DFT results

Li2CaNpCl8 (P-1, #2) was studied in r2SCAN+rVV10, where its energy above the hull (EAH) equals 38 meV atom⁻¹, its cohesive energy equals 4.03 eV per atom, its crystallographic density Dx equals 3.04 g/cm^3 and its DFT+SOC formation energy equals -2.288 eV per atom.